Within r²SCAN+rVV10, interstitial Au in alpha-As2Te3 (C2/m) (remark: this charge state isn't settled) is found to have a Bader charge of the Au atom (defect charge +1) of -0.28 e and a Bader charge of the Au atom (defect charge -1) of -0.32 e.